HSE06 predicts that oxygen-site sulfur (S(O)) in ordered Hf0.5Zr0.5O2 (Pc, no. 7) (polar orthorhombic phase, Hf and Zr in alternate (001) planes, charge +1, spin 1/2, on the O site with 2 Hf and 1 Zr at a mean 2.11 Å, about C1 symmetry, nucleus: Zr with 6 O at 2.03 to 2.35 Å and 1 S at 2.50 Å, 2.5 Å from the atom with the most spin) (remark: this charge is never the stable one; the isotropic part is numerically unsure by about 3 MHz; the isotropic part lacks core polarization) has a ⁹¹Zr principal hyperfine coupling constant of smallest magnitude of 7.32 MHz, a ⁹¹Zr principal hyperfine coupling constant of intermediate magnitude of 7.34 MHz and a largest-magnitude principal value of the ⁹¹Zr hyperfine tensor of 7.94 MHz.
HSE06 gives the indium-lithium pair (In(Hf)–Li(i)) in baddeleyite-type hafnium oxide (charge +1, spin 1/2, about C1 symmetry, nucleus: Hf with 7 O at 2.05 to 2.24 Å, 3.56 Å from the atom with the most spin) (remark: the isotropic part lacks core polarization) a principal component of A(¹⁷⁷Hf) with the smallest absolute value of -11.3 MHz, a ¹⁷⁷Hf A-tensor eigenvalue of intermediate magnitude of -11.5 MHz and a hafnium-177 hyperfine interaction tensor eigenvalue farthest from zero of -12.8 MHz.
LAK on r2SCAN geometries predicts that a Zn atom (bonded to 4 O; to 5 O without the defect; 2.39 Å from the defect) at an O vacancy (charge 0; the missing O was bonded to 2 Ga and 1 Zn; nearest metals Ga at 1.0 Å, Ga at 2.0 Å, Zn at 2.4 Å, Zn at 3.1 Å and Zn at 3.6 Å) in In-Ga-Zn oxide (amorphous, 1:3:6 metal atomic ratio) (remark: such values missed their lab check; a learned potential made the glass) has a C_Q(⁶⁷Zn) of -17.3 MHz.
HSE06 predicts that the nitrogen-zinc pair (N(O)–Zn(In)) in bixbyite indium oxide (Ia-3, no. 206) (charge +1, spin 1/2, on the In site with 6 O at a mean 2.19 Å, about C1 symmetry, nucleus: In with 5 O at 2.09 to 2.19 Å, 3.44 Å from the atom with the most spin) (remark: the isotropic part lacks core polarization) has a principal ¹¹⁵In hyperfine coupling constant of smallest magnitude of -6.42 MHz, a ¹¹⁵In A-tensor principal component (middle in magnitude) of -10.6 MHz and a ¹¹⁵In HFC tensor principal value of greatest magnitude of -11.4 MHz.
binary-encounter-Bethe (BEB) theory on G0W0 levels//ωB97X-D3(BJ) predicts that gaseous Zr(NMe2)(OH) (name: (dimethylamido)(hydroxo)zirconium) (remark: not checked against measurements; a ground state's spin is unsure; spin-contaminated) has a total electron impact ionisation cross-section at 50 eV of 16.7 Å², a total electron impact ionisation cross-section at 70 eV of 17.2 Å², a total electron impact ionisation cross-section at 100 eV of 16.5 Å², a total electron impact ionisation cross-section at 200 eV of 12.9 Å², a total electron impact ionisation cross-section at 500 eV of 7.54 Å² and a total electron impact ionisation cross-section at 1000 eV of 4.56 Å².
r2SCAN+rVV10 predicts that the band of the C-O stretch of CO bonded to Ru (mixed with the C-O stretch of CO bonded to W; 2 modes per cell) at the reacting site after the step W(CO)5* → W(CO)4* + CO* (earlier: W(CO)6 dissociates at its bond to CO) on bare Ru(0001) surface (computational cell 1.0 nm² in area) (remark: such values missed their lab check in r2SCAN+rVV10; the product may have lower forms) has a lower end of the band's harmonic frequency range of 2004 cm⁻¹ and a position of the band's highest-lying mode in the harmonic approximation of 2016 cm⁻¹.
HSE06 on r2SCAN geometries gives an O atom (of a hydroxyl; neighbours In at 2.23 Å (which has 6 O), In at 2.24 Å (6 O), Zn at 2.34 Å (6 O); H at 0.974 Å; 0.97 Å from the defect) at interstitial H (charge +1; as a hydroxyl; nearest metals In at 2.4 Å, Zn at 2.5 Å, Zn at 2.6 Å, In at 2.6 Å and In at 2.6 Å) in amorphous In-Ga-Zn oxide (In:Ga:Zn = 3:1:1) (remark: such values missed their lab check; a learned potential made the glass) a ¹⁷O quadrupolar coupling constant C_Q of -5.77 MHz and an electric field gradient asymmetry parameter of 0.19.
r2SCAN molecular dynamics predicts that the recoil ejection of F from the surface of α-cristobalite SiO2(101) surface with 4.9 F atoms per nm² (F recoil of 8.901 eV, one trajectory, polar 50° from the outward normal, azimuth random among open directions, F outermost with 1 F-Si bond to the surface, 1.63 nm² cell, 0 K) has a local moment μ_F (within atomic spheres, t = 10.42 fs) of 0.00 μ_B, a local moment μ_F (within atomic spheres, t = 26.93 fs) of 0.51 μ_B, a local moment μ_F (within atomic spheres, t = 54.54 fs) of 0.62 μ_B, a local moment μ_F (within atomic spheres, t = 78.94 fs) of 0.65 μ_B and a local moment μ_F (within atomic spheres, t = 106.19 fs) of 0.72 μ_B.